First-principles data

RPBE predicts that O diffusion along the (10-11)[1-210] symmetric tilt grain boundary in hcp Ru (remark: the same calculation in r2SCAN missed its lab check) has a diffusion activation energy along [1-210], including any defect formation of 0.83 eV, a diffusion activation energy along [10-1-2], including any defect formation of 1.65 eV, an activation energy in the easiest direction minus the bulk value of -0.15 eV and a segregation-corrected activation energy difference, Q_gb + E_seg − Q_bulk (easiest direction) of -0.93 eV.
PBEsol on r2SCAN geometries gives the model's only Hf atom bonded to eight O in the orthorhombic Hf0.5Zr0.5O2 in a stack of TiN(111)/orthorhombic Hf0.5Zr0.5O2/TiN(111) stack with 5.6 additional O atoms per nm² (remark: atoms' shifts narrowly missed their lab check; one small model of the interface; the oxide has a head-to-head domain wall; the shift's zero is unsure by a few tenths of an eV; the frozen core made Hf's shifts 21% too large in test molecules) an initial-state Hf 4f binding-energy shift (relative to the mean line 3 to 5.5 Å from the metal in the orthorhombic Hf0.5Zr0.5O2) of 0.25 eV.
harmonic transition-state theory on r2SCAN+rVV10//rev-vdW-DF2 gives CCHCHC* dissociation into CHCHC* and C* on Ir(111) with 3.9 preadsorbed O atoms per nm² (lateral cell area: 1.03 nm²) (remark: the same calculation in rev-vdW-DF2 missed its lab check on clean surfaces' barriers) a log10(k_f/s⁻¹) at 200 °C of -5.2, a log10(k_f/s⁻¹) at 300 °C of -2.0, a log10(k_f/s⁻¹) at 400 °C of 0.3 and a log10 k_b (s⁻¹ per site, unit coverages) at 300 °C of 4.3.
optB86b-vdW predicts that a bilayer of WSSe (S-W-Se from the bottom) on MoSSe (Se-Mo-S from the bottom) in AbA CaC stacking (stacking notation starts at the bottom, capitals mark anions, common in-plane lattice imposed on the layers) (remark: not checked against measurements) has a potential step (top vacuum minus bottom vacuum) of 87.4 mV, an interlayer shear mode of rigid layers of 18.3 cm^-1 and an interlayer breathing frequency ω_LB in the rigid-layer model of 30.4 cm^-1.
ωB97M(2)//PBE0-D3(BJ) gives the gas-phase reaction Zn(OtBu)2 → Zn(OtBu) + OtBu (remark: not checked against measurements) an enthalpy of bond dissociation at 298 K of 367.1 kJ mol⁻¹.
B2GP-PLYP-D3(BJ)//ωB97X-D3(BJ) predicts that the gas-phase ion-pair formation e⁻ + Ru(EtCp)Me(CO) → Ru(EtCp)(CO)⁺ + CH3⁻ + e⁻ (remark: not checked against measurements) has a reaction threshold energy from thermochemistry at 0 K of 8.83 eV.
B2GP-PLYP-D3(BJ)//ωB97X-D3(BJ) gives the gas-phase dissociative electron attachment e⁻ + tBu-dad → (CH3)3CNCHCHNC(CH2)(CH3)2⁻ (rearranged) + H (parent molecule: 1,4-di-tert-butyl-1,4-diazabutadiene) (remark: not checked against measurements) a reaction threshold energy from thermochemistry at 0 K of 2.55 eV.
LDA gives polar orthorhombic ZrO2 (space group 29) with cation-site Sc at 6.25% and compensating O vacancies on 1.56% of the O sublattice ((111) film, -3% biaxial strain, Zr30Sc2O63 SQS cell, single domain, axis 1 = long axis, axis 3 ∥ P (fluorite reference)) (remark: not checked against measurements) an out-of-plane d33,f of a substrate-clamped film of -4.15 pm/V.
rev-vdW-DF2 + harmonic transition-state theory predicts that outward hopping of atomic F at the Mo(110) facet (1.8 F atoms/nm², from its most stable site 2.15 to 4.3 Å deep to that on the surface) (remark: not checked against measurements) has a log₁₀ k (T = 200 °C, k in s⁻¹) of 4.1, a log₁₀ k (T = 300 °C, k in s⁻¹) of 5.6 and a log₁₀ k (T = 400 °C, k in s⁻¹) of 6.7.
optB88-vdW//rev-vdW-DF2 gives SiI3CH3 adsorbed on Si-terminated ZrSi2(021) (axes c < a < b) (remark: the same calculation in rev-vdW-DF2 missed its lab check on binding energies) a Gibbs adsorption energy within the harmonic approximation at 200 °C and 10 Pa of 0.47 eV, a Gibbs adsorption energy within the harmonic approximation at 300 °C and 10 Pa of 0.74 eV and a Gibbs adsorption energy within the harmonic approximation at 400 °C and 10 Pa of 1.00 eV.
PBEsol predicts that a substrate-free layer, 1.8 nm thick, parallel to the (110) plane of cubic CoAl (#221) (d = 9 ML, current parallel to [001], T = 300 K) (remark: not checked against measurements) has a ballistic electrical conductance per unit transverse length of 12.9 G₀/nm, a ballistic conductance per unit cross-sectional area of 0.556 ×10¹⁵ S/m², a ratio of ballistic conductance per cross-sectional area to that of the bulk of 1.14 and a σ/σ_bulk (same constant τ) of 0.868.
a collision-limit estimate on ωB97M-V//PBE0-D3(BJ) predicts that the gas-phase reaction Hf(NMe2)3(OCH2CF3) → Hf(NMe2)3 + OCH2CF3 (remark: not checked against measurements) has an upper limit of log10 k∞ (k∞ in s⁻¹) at 200 °C of -38.3, an upper limit of log10 k∞ (k∞ in s⁻¹) at 300 °C of -28.1 and an upper limit of log10 k∞ (k∞ in s⁻¹) at 400 °C of -20.9.
HSE06 gives H_i in beta-Si3N4 (most stable configuration of each charge state) (remark: not checked against measurements) an ε(+/-) − E_v of 3.33 eV, a d(E_T − E_V)/dp, +1/-1 level of 7 meV/GPa and a linear pressure coefficient of E_CBM − ε(+1/-1) of 7 meV/GPa.
HSE06 on r2SCAN geometries gives an O atom (bonded to 3 In and 1 Zn; 3.08 Å from the defect) at interstitial H (charge +1; as a hydroxyl; nearest metals In at 2.6 Å, Zn at 2.6 Å, In at 2.7 Å, In at 2.9 Å and In at 3.0 Å) in amorphous oxide of In and Zn in the atomic ratio 1:1 (remark: such values missed their lab check; a learned potential made the glass; includes a lasting rearrangement of the glass) a ¹⁷O C_Q of 3.05 MHz.
r2SCAN+rVV10 gives a free-standing (100) film of 6 cation layers cut from β (C2/m) Ga2O3 (indexed on a 12.2 × 3.0 × 5.8 Å cell, 2×1 cell, with 4 H2O taken up on each face per 35 Å² cell) (remark: not checked against measurements) an average bond distance in metal layer 1 counting inward from the surface (mean of top and bottom) of 1.922 Å, an average bond distance in metal layer 2 counting inward from the surface (mean of top and bottom) of 1.931 Å and an average bond distance in metal layer 3 counting inward from the surface (mean of top and bottom) of 1.929 Å.
r2SCAN gives an extra molybdenum atom in CH2-bridged organosilicate glass (SiCOH) with a CH2 bridge fraction of 0.25 (for q = +3, averaged over cells with only the lowest-energy site of each counted) (remark: the glass is a bond-switching model) an atoms-in-molecules (AIM) charge on Mo of 1.93 e and a net spin moment of 3 Bohr magnetons.
PBE0-D3(BJ)/SMD//B3LYP-D4 predicts that Si–N bond cleavage in the silicon oxynitride cluster model Si(OSiH3)2(NH2)-NHSiH3 by H3PO4 in aqueous solution (3 additional explicit water molecules, 1 M etchant, associative mechanism) (remark: this method missed its lab check; probably overstates the barrier, as another protonated group would leave first; ωB97M-V's Si-N barriers are far below those from measured etch rates) has a free energy of activation ΔG_act (25 °C, max. rise from reactants or any prior minimum) of 23.9 kJ mol⁻¹ and a log10 of the per-bond transition state theory rate in s⁻¹ at 25 °C in 1 M etchant of 8.6.
r2SCAN on r2SCAN+rVV10 geometries predicts that a C atom (bonded to O and 2 C, and to Ni of the surface; one of 2 alike) of intact adsorbed hexafluoroacetylacetone (enol) on bare NiAl(110) (coverage 1.08 per nm²) has a C Bader charge (ground state) of 0.29 e, a Bader atomic charge q(C) in the core-hole final state, hole charge counted of -0.56 e, an adsorbate Bader electron gain in the core-hole state (overstates charge transfer) of 0.76 and a max–min spread in initial-state C 1s chemical shifts among like atoms of 0.27 eV.
RPBE//rev-vdW-DF2 gives the transfer of one hydrogen atom from adsorbed Mo(NH3)Cl3 to the Mo/N-terminated β-Mo2N(001) surface to leave adsorbed Mo(NH2)Cl3 (remark: this method puts whole depositions too far uphill) a reaction energy with each species adsorbed separately of -0.53 eV.
r2SCAN+rVV10 predicts that monoclinic ZrO2, space group P21/c, with Ga on 6.25% and Ta on 6.25% of cation sites (relaxed lattice parameters and positions (zero stress), one Zr28Ga2Ta2O64 SQS, no configurational averaging) has a mass per unit volume of 6.105 g/cm³ and an effective polar phonon wavenumber of 344 cm^-1.
B2GP-PLYP-D3(BJ)//ωB97X-D3(BJ) gives the ionizing electron–SiF(NH2) collision in the gas phase that yields the SiF cation, a neutral NH2 fragment and 2 free electrons (remark: not checked against measurements) a reaction threshold energy from thermochemistry at 0 K of 11.91 eV.
r2SCAN + Boltzmann transport with a constant mean free path gives B2 IrAl (Pm-3m) (r2SCAN structure) (remark: not checked against measurements) a Δρ_⊥/ρ_0 (orbital, averaged over three axes, Bλ = 100 T·nm) of 1.3 %, a Δρ_⊥/ρ_0 (orbital, averaged over three axes, Bλ = 1000 T·nm) of 43 %, an orbital contribution to the longitudinal magnetoresistance at Bλ = 100 T nm, averaged over x, y and z of 0.16 % and an orbital contribution to the longitudinal magnetoresistance at Bλ = 1000 T nm, averaged over x, y and z of 2.4 %.
r2SCAN predicts that a Zn atom (with a share of the trapped electrons; neighbours O at 2.00, 2.18 and 2.19 Å; nearest metal In at 2.56 Å; 1.62 Å from the defect) at an O vacancy holding one H (charge -1; as H on metal; the missing O was bonded to 1 In and 2 Zn; nearest metals Zn at 1.6 Å, Zn at 1.9 Å, In at 2.0 Å, Zn at 3.0 Å and Zn at 3.1 Å) in In-Ga-Zn oxide (amorphous, 1:1:2 metal atomic ratio) (remark: not checked against measurements; a learned potential made the glass; it may ionize in a larger cell; metals trap two of the electrons, and in HSE06 such forms are almost never as stable as charge +1; without the cell's charged background, about 0.2 eV higher per unit of positive charge; with the core hole its sign may differ) has a ΔE_B(Zn 1s, initial state) with respect to the pristine-film Zn average of 0.65 eV and an initial-state chemical shift of the Zn 1s XPS binding energy from the same atom's defect-free value of 0.54 eV.
ωB97M(2)//PBE0-D3(BJ) gives the gas-phase reaction SiF3(NHtBu) → SiF3 + NHtBu (remark: not checked against measurements) an enthalpy of bond dissociation at 298 K of 477.2 kJ mol⁻¹.